crystal & case & theory & remark & length of the N-H bond, charge +3 [Å] & N-H stretch harmonic vibrational frequency in the +3 charge state [cm⁻¹] & anharmonic N-H stretch wavenumber, charge state +3 [cm⁻¹] & harmonic ω(N-D) at charge state +3 [cm⁻¹] & anharmonic ν(N-D), q = +3 [cm⁻¹] \\
\hline
O vacancy with added H near the Al$_{2}$SiO$_{5}$/GaN(0001) interface & 1.1 Å into the amorphous Al2SiO5 from interface 2, the N face, (000-1), of GaN against Al2SiO5 & r2SCAN & one site in one model; the passivant doesn't stay bonded at the defect; its depth differs with its charge; this method missed its lab check & 1.017 & 3475 & 3328 & 2539 & 2460 \\